According to r2SCAN, Pd7Ga2O10 [P2/m, No. 10] has a formation enthalpy of -0.95 eV atom⁻¹.

At the r2SCAN level, Sn2GeRuS4 [Cc, No. 9] shows a magnetic moment of 0.00 μ_B/atom.

At the r2SCAN level, Ca2Cu9Zn8 [R-3m, No. 166] shows a calculated density of 7.09 g cm⁻³, a formation energy with respect to competing phases of 12 meV/atom, an E_coh of 2.85 eV atom⁻¹ and an electronic density of states at the Fermi level N(EF) of 0.38 per eV per atom.

Experimentally, TaC (phase not stated) has a mean surface energy of 1.29 J/m² (1373 K). At the r2SCAN level, the (10-10) facet of TaC (tantalum(IV) carbide) [P63/mmc, No. 194] shows a surface energy γ of 2.59 J m-2.

At the vdW-DF3-opt2 level, K4Bi2O [I4/mmm, No. 139] shows a volume of 28.4 Å3/atom.

At the HSEsol level, CdZnGa3As3S2 [Cm, No. 8] shows a theoretical Eg^dir of 1.51 eV, a calculated density of 5.08 g cm⁻³ and a formation energy with respect to competing phases of 25 meV/atom.

According to r2SCAN, MnNi2Pt (221) [P4/mmm, No. 123] has a work function of 4.50 eV.

At the r2SCAN+rVV10 level, SrSb2Te4 [R-3m, No. 166] shows a volume of 34.2 Å3/atom.

At the r2SCAN level, Rb3Sc(BO3)2 (111) [Fd-3m, No. 227] shows an E_vac − E_VBM of 2.00 eV.

According to r2SCAN+U, Ni10Ge3O16 [R-3m, No. 166] has a volume of 9.8 Å3/atom.

When CdSiAs2 (I-42d) is measured, the band gap is 1.6 eV. According to r2SCAN, CdSiAs2 (cadmium silicon diarsenide) [Pna21, No. 33] has a theoretical Eg^dir of 1.22 eV.

At the r2SCAN level, the (311) surface of MgRhIn2 [Fm-3m] (another cut) (remark: perhaps lowered by a distortion) shows a surface energy γ of 0.56 J m-2.